| Compound | Space group | System | Functional | Remark | Result |
|---|---|---|---|---|---|
| Pd5BiAs | P4/mmm, No. 123 | point defect Bi_{As}^0, 28-atom cell | PBEsol+DMFT | - | largest lasting moment of a d shell in the paramagnet 0.026 μB; largest instantaneous moment of a d shell 0.713 μB |
| iron disilicide | P4/mmm, No. 123 | point defect Pt_{Si}, 1 in 16 | hybrid DFT (HSE06) | - | substitution energy 0.09 eV |
| Li2AuGe | F-43m, No. 216 | point defect Au_{Li}^0 (next to 4 Ge and 4 Li), 32-atom cell, from the pure elements | DFT (r2SCAN) | - | formation energy 1.22 eV |
| Ga15SeN16 | R3m, No. 160 | - | DFT (LDA) | - | largest spin moment on one atom 0.444 μB |
| La3InGe | Fmmm, No. 69 | - | PET-MAD-S 1.6 (machine-learned potential) | - | shear modulus (Hill average) 25.63 GPa; Young's modulus (Hill average) 66.34 GPa; highest zone-centre vibration of the computed cell 172.9 cm⁻¹; Poisson's ratio (Hill average) 0.294; longitudinal speed of sound in a polycrystal 3.602 km/s; transverse speed of sound in a polycrystal 1.945 km/s |
| ZnBi2MnO6 | R3, No. 146 | point defect V_{O}^0 (3-fold site), 30-atom cell | DFT-PBEsol | - | net spin moment of the cell 9 μB; largest spin moment on one atom 2.847 μB |
| Hf9Zr6PSe20Te9 | P31m | - | SCAN+rVV10 | - | density of states within about 0.4 eV of the Fermi level 0.160 states/eV per atom |
| Cs2CdNiF6 | Fm-3m, No. 225 | point defect V_{Cs}^0, 30-atom cell | r2SCAN+rVV10 | not the ground state | net spin moment of the cell 7 μB; largest spin moment on one atom 1.987 μB |
| Sn4Ge2STe5 | P3m1, No. 156 | point defect Cl_{Te} (site 5 of 5), 1 in 20 | PET-OMAD-S (machine-learned potential) | - | substitution energy -0.60 eV |
| Bi2Sb2Te3 | R-3m, No. 166 | - | MS-B86bl | doubtful: it includes the strain energy of another functional's geometry | formation energy -0.08 eV per atom |
| Ba3Ag5 | - | (110) thin film, about 9 Å thick, with Sr for the outermost Ba | DFT (r2SCAN) | - | work function 2.85 eV |
| Ga3BP4 | Amm2, No. 38 | point defect B_{i}^0, 32-atom cell, from the pure elements | DFT (LDA) | doubtful: it includes the strain energy of another functional's geometry | formation energy 1.37 eV |
| A15 Ti3Au | - | point defect As_{Au}, 1 in 8 | DFT (r2SCAN) | - | density of states within about 0.4 eV of the Fermi level 0.951 states/eV per atom |
| Cd2Mn3O8 | C2/m, No. 12 | (110) surface, 10.0 Å film | DFT-PBEsol | not the ground state | largest spin moment on one atom 2.561 μB |
| Zn2GeSi2O8 | C2/m, No. 12 | - | DFT-PBEsol | - | formation energy -2.09 eV per atom |
| CaSn4Se6 | - | (100) thin film, about 9 Å thick (on the ordered crystal's own axes), with Te for the outermost Se | rev-vdW-DF2 | - | work function 4.97 eV |
| Y3Sc2 | R-3m, No. 166 | (11-20) surface, 5.1 Å film | HSEsol | - | calculated band gap 0.00 eV |
| MgAuAg3 | Cmcm, No. 63 | (001) surface, 8.1 Å film | DFT (r2SCAN) | - | mean distance to the nearest neighbour 2.824 Å; distance between the film's outermost nuclei 6.090 Å; shortest distance between two atoms 2.784 Å |
| Ge4Si5C3 | P3m1, No. 156 | point defect V_{C}^0 (site 2 of 3), 36-atom cell, from the pure elements | DFT-PBEsol | - | formation energy 1.09 eV |
| YAlN2 | Pna2_1, No. 33 | - | optB88-vdW | doubtful: it includes the strain energy of another functional's geometry | formation energy -1.71 eV per atom |
| MgZr2Sn | I4/mmm, No. 139 | point defect Mg_{Zr}^0, 36-atom cell, from the pure elements | DFT-PBEsol | - | formation energy 0.49 eV |
| Ru3Ir | Imm2, No. 44 | - | DFT (LDA) | doubtful: it includes the strain energy of another functional's geometry | formation energy -0.03 eV per atom |
| PdSnSe3 | P2_1/m, No. 11 | isolated sheet, 2 layers | rVV10 | - | work function 5.31 eV |
| CuAg3Ge4P4S4 | R3m, No. 160 | - | hybrid DFT (HSE06) | doubtful | calculated band gap 0.47 eV |
| Rb2PdF3Br | Amm2, No. 38 | (110) surface, 5.4 Å film | DFT-PBEsol | doubtful: the cells may differ in a second way, such as a distortion that only some of them made, so their differences needn't come from the stated change | electron affinity 3.44 eV |
| TaSb | P2_13, No. 198 | - | mBEEF | - | volume 19.2 Å³ per atom |
| YTaN2O | Pnma | - | SevenNet-l3i5 (machine-learned potential) | - | volume 12.5 Å³ per atom |
| Ta2CN | P-3m1, No. 164 | point defect V_{C}^0, 32-atom cell | optB88-vdW | - | density of states within about 0.4 eV of the Fermi level 0.439 states/eV per atom |
| Cs2SrZn2Se4 | C2/m, No. 12 | (010) surface, 6.3 Å film | MS0 | - | calculated band gap 1.21 eV |
| TaNbWVS8 | Pmm2, No. 25 | - | r2SCAN+D3(BJ) | - | formation energy -1.17 eV per atom |
| Hf2S3Te | - | isolated sheet | DFT-PBEsol | - | ionization potential 5.14 eV |
| Mg3Sn5O8 | Pm, No. 6 | - | r2SCAN+D3(BJ) | - | lattice constant a 4.405 Å; lattice constant b 3.926 Å; lattice constant c 14.12 Å |